First-principles data

compound  space group  system  functional  d(H–Zr) at the defect [Å]
HZO  Pc  La–H complex (La_Hf–Hᵢ), C1-symmetric defect in the -2 charge state, polar orthorhombic host with alternating hafnium and zirconium (001) planes  HSE06 at r2SCAN's lattice  2.017